{"formula": "Cd5ZnS4Se2", "sg": "Pmm2", "case": "Al on the Cd site (next to 2 S and 2 Se), 1 in 20", "xc": "LDA", "remark": "doubtful: it includes the strain energy of another functional's geometry", "ΔE_sub [eV]": -0.3}
{"formula": "CaAgGe2(010) surface", "sg": "P21/m", "case": "6.4 Å film", "xc": "HSE06", "remark": "doubtful", "work function Φ [eV]": 3.6}
{"formula": "CdZn3O4", "sg": "Pm", "case": "Ag on the Cd site (site 2 of 2), 1 in 4", "xc": "r2SCAN+D3(BJ)-ATM", "total spin magnetic moment of the cell [μ_B]": 1, "maximum atom-resolved spin moment [μ_B]": 0.285}
{"formula": "CrPd14Te", "sg": "P4/mmm", "case": "neutral Cr-on-Pd antisite (site 2 of 5), 32-atom cell", "xc": "SOGGA", "density of states within about 0.4 eV of the Fermi energy [states/eV per atom]": 1.193, "spin polarisation near the Fermi level [%]": 22.99, "total spin magnetic moment of the cell [μ_B]": 9.266, "maximum atom-resolved spin moment [μ_B]": 3.041}